DFT results

Q: What does r²SCAN on HSE06 geometries give for the point defect Hf_i in baddeleyite-type hafnium(IV) oxide (charge +1, spin 1/2, about C1 symmetry, nucleus: O with 4 Hf at 2.11 to 2.25 Å, 3.35 Å from the atom with the most spin)?
A: The electric quadrupole interaction constant eQV_zz/h of O-17 is -0.92 MHz and the ∫(ρ↑ − ρ↓) dV over the atom's Voronoi cell is 0.049 electrons.

Q: What does r²SCAN on HSE06 geometries give for interstitial H in α-quartz SiO2 (P3221) (charge 0, spin 1/2, about C2 symmetry, nucleus: O with 2 Si at 1.61 Å, 2.72 Å from the atom with the most spin, mean of 2 alike) (remark: this charge is never the stable one)?
A: The electric quadrupole interaction constant eQV_zz/h of O-17 is -5.24 MHz and the ∫(ρ↑ − ρ↓) dV over the atom's Voronoi cell is 0.009 electrons.